First-principles data

[rev-vdW-DF2] WTeS (Cm, monoclinic): density ρ = 8.596 g/cm³, mean distance to the closest neighbouring atom = 2.520 Å, a = 5.771 Å, unit-cell parameter b = 9.972 Å, c-axis lattice parameter = 7.049 Å, cell angle beta (conventional cell) = 101.1 degrees
[TPSS] NaSbO2 (C2/c, monoclinic), (001) surface, 4.4 Å film (remark: doubtful: it includes the strain energy of another functional's geometry): surface energy per unit area = 0.33 J m⁻²
[DFT (PBE)] SrNi2As2 (I4/mmm, tetragonal), (101) surface, 7.7 Å film: vacuum work function = 4.28 eV
[DFT-LDA] InPN2 (P3m1): calculated energy band gap = 0.00 eV
[PET-OMat-S (machine-learned potential)] Sn2STe (R-3m, rhombohedral), (11-20) surface, 6.4 Å film: surface energy per unit area = 0.40 J m⁻²
[DFT-LDA] Co (Fm-3m), (110) surface, 4.9 Å film: magnetic moment per atom = 1.71 Bohr magnetons per atom
[DFT (PBE)] YGaSc2Al2N6 (C2, monoclinic): formation energy = -1.19 eV per atom
[rSCAN] Ga2CS (P3m1, trigonal), neutral vacant Ga site (4-fold site), under +2% of biaxial strain in the (0001) plane (on the ordered crystal's own axes), 36-atom cell (remark: doubtful: the moment doesn't fit the electron count, so bands are partly filled on this k-mesh): calculated largest spacing between adjacent energy levels near the Fermi level = 1.143 eV, calculated energy separation between the highest filled and lowest empty states = 0.000 eV
[PBE+D3(BJ)] W2S3Te (Pmn21, orthorhombic), sheet, 3 layers: energy of cleavage = 0.69 J m⁻²
[PET-OMat-S (machine-learned potential)] WSSe, neutral S vacancy in a sheet, 36-atom cell, from the pure elements: defect formation enthalpy ΔHf = 3.28 eV
[DFT-LDA] GaBAl2As2Sb2 (Cm, monoclinic), (010) surface, 10.0 Å film: IP = 5.18 eV
[DFT (PBE)] Mn3Ir (P63/mmc, hexagonal), (10-10) surface, 4.5 Å film (remark: doubtful): calculated energy band gap = 0.00 eV; vs experiment: bulk Mn3Ir (L12 (AuCu3 type), Pm-3m): band gap = 0 eV (metallic, no gap)